{"compound": "MgCaAsI", "space_group": "No. 25", "method": "HSE06@PBE", "computed band gap [eV]": 1.7}
{"compound": "elemental tin", "space_group": "No. 148", "method": "SevenNet-l3i5 (machine-learned potential)", "remark": "doubtful: this method may have relaxed the cell to another structure than the given one", "structural energy difference relative to the P63/mmc form [meV/atom]": 29.98}
{"compound": "Ge7Sn5", "space_group": "R3", "method": "r²SCAN", "density of states N(E) averaged over approximately E_F ± 0.4 eV [states/eV per atom]": 0.055}
{"compound": "tetragonal BiOBr", "space_group": "P4/nmm", "system": "+1.6% biaxial strain in the (001) plane", "method": "DFT-LDA", "effective mass of electrons [m₀]": 0.42}
{"compound": "Mg3F2Br4", "space_group": "No. 139", "system": "+1.2% (001) biaxial strain", "method": "RPBE", "orientationally averaged effective hole mass (harmonic average) [m₀]": 1.616, "E_strained − E_unstrained [meV/atom]": 0.982, "mean in-plane stress (negative in compression) [GPa]": 0.538}
{"compound": "W6RhPt", "space_group": "P4/mmm", "system": "-1% biaxial strain in the (001) plane", "method": "r²SCAN", "lattice strain perpendicular to the (001) planes [%]": 1.431}
{"compound": "ZnPbSTe", "space_group": "No. 123", "system": "at a pressure of 1.5 GPa", "method": "r²SCAN", "relative volume change [%]": -2.576}
{"compound": "Al2ScYN4", "space_group": "No. 10", "method": "PET-OMat-S (machine-learned potential)", "G_H [GPa]": 111.4, "isotropic Young's modulus in the Voigt–Reuss–Hill (VRH) scheme [GPa]": 282.1}
{"compound": "SnMg2SiO6", "space_group": "No. 146", "method": "r²SCAN", "formation energy per atom [eV atom⁻¹]": -2.6}
{"compound": "CrTaC2", "space_group": "No. 187", "method": "r2SCAN+rVV10", "density of states N(E) averaged over approximately E_F ± 0.2 eV [states/eV per atom]": 0.644, "average electron speed at the Fermi level [10⁵ m/s]": 3.628}
{"compound": "NiS2O5", "space_group": "No. 15", "method": "PBE+U", "magnetic moment [Bohr magnetons per atom]": 0.0}
{"compound": "AlRuLa2O6", "space_group": "No. 87", "system": "+1% (001) biaxial strain, out-of-plane dimension fixed", "method": "GGA-PBEsol", "magnetic moment [Bohr magnetons per atom]": 0.1}
{"compound": "Zr3Si3N8", "space_group": "No. 146", "system": "-2.4% (0001) biaxial strain", "method": "HSE06@PBE", "computed minimum vertical band gap [eV]": 3.920}
{"compound": "Y2NiO4", "space_group": "No. 139", "method": "r²SCAN", "magnetic moment [Bohr magnetons per atom]": 0.3}
{"compound": "Ca2SbVO6", "space_group": "No. 87", "method": "PET-OMat-S (machine-learned potential)", "remark": "without LO-TO splitting", "highest phonon wavenumber at q = 0 (without LO–TO splitting) [cm^-1]": 721}
{"compound": "Fe3Mn", "space_group": "No. 221", "system": "+0.5% (001) biaxial strain", "method": "MEAM (force field)", "remark": "without LO-TO splitting", "highest phonon wavenumber at q = 0 (without LO–TO splitting) [cm^-1]": 218}
{"compound": "PbSiCSn", "space_group": "P3m1", "method": "DFT-LDA", "density of states N(E) averaged over approximately E_F ± 0.2 eV [states/eV per atom]": 0.301}
{"compound": "FeTlSiO4", "space_group": "No. 198", "method": "PBE+U", "formation energy per atom [eV atom⁻¹]": -2.2}
{"compound": "MoSSe", "system": "sheet", "method": "MACE-MPA-0 (machine-learned potential)", "mean 2D Young's modulus [N/m]": 86.99}
{"compound": "SnAgNi2", "space_group": "No. 225", "system": "uniaxial [111] strain of +3%", "method": "PET-MAD-S 1.6 (machine-learned potential)", "E_strained − E_unstrained [meV/atom]": 5.470, "uniaxial stress σ (positive in tension) [GPa]": 3.720}
{"compound": "dicesium sodium yttrium hexachloride", "space_group": "No. 123", "system": "at a pressure of 8 GPa", "method": "DFT-LDA", "remark": "doubtful", "orientationally averaged effective hole mass (harmonic average) [m₀]": 2.876}
{"compound": "Mg2SnSiN4", "space_group": "I-4", "method": "PET-OMAD-S+D3(BJ) (machine-learned potential)", "G_H [GPa]": 64.89, "isotropic Young's modulus in the Voigt–Reuss–Hill (VRH) scheme [GPa]": 170.7, "single-crystal elastic constant C11 [GPa]": 224.6, "single-crystal elastic constant C12 [GPa]": 104.7, "single-crystal elastic constant C13 [GPa]": 139.1, "single-crystal elastic constant C33 [GPa]": 174.8}
{"compound": "ordered Cu3Sn0.5Ge0.5", "space_group": "No. 25", "system": "uniaxial [001] strain of +3%", "method": "DFT-LDA", "density of states N(E) averaged over approximately E_F ± 0.2 eV [states/eV per atom]": 0.289}
{"compound": "AlTaO4", "space_group": "Pbcn", "system": "+1.6% biaxial strain in the (010) plane, other dimensions held", "method": "GGA-PBEsol", "E_strained − E_unstrained [meV/atom]": 8.986, "mean in-plane stress (negative in compression) [GPa]": 8.669}